DFT results

Task: estimate the PBE+U result for orthorhombic Gd2Cu9Al [Cmmm].
Answer: mean atomic volume 15.6 Å³/atom

Task: estimate the SevenNet-0 (machine-learned potential) result for rhombohedral IrNiSi4 [R-3m] (at 2 GPa).
Answer: mean atomic volume 14.4 Å³/atom

Task: estimate the vdW-DF-C09 result for Ru7Co [Pmmm].
Answer: net magnetic moment μ 0.09 μB/atom

Q: What does rVV10 give for trigonal Ge2Ga2O5 [P-3m1]?
A: The reciprocal of the direction-averaged inverse hole effective mass is 1.016 m_e.

Q: What does GGA-PBEsol give for monoclinic NbMo3 [P2/m]?
A: The mass density is 10.00 g cm⁻³, the average nearest-neighbour interatomic distance is 2.727 Å, the lattice parameter a is 2.749 Å, the cell length b is 4.460 Å, the unit-cell parameter c is 5.237 Å and the conventional unit cell angle β is 100.2 °.

Q: What does GGA-PBE give for PbGe3 [C2/m] (on the lattice of SnGe3)?
A: The N(E) within ~0.2 eV of EF is 0.129 states/eV per atom.

Task: estimate the GW (G0W0@PBE) result for Ge2SeTe [R-3m].
Answer: calculated energy gap 0.19 eV

Q: What does GGA-PBE give for tetragonal ScNbGa2 [P4/mmm]?
A: The mean atomic volume is 17.6 Å³/atom.